Compound; Symmetry; Theory; Result
AlGa4As5; Cm; GFN1-xTB (tight binding); "shear modulus (Hill average) 28.90 GPa; Young's modulus (Hill average) 73.94 GPa"
InAsAl2P4; P3m1; GFN1-xTB (tight binding); volume 22.4 Å³ per atom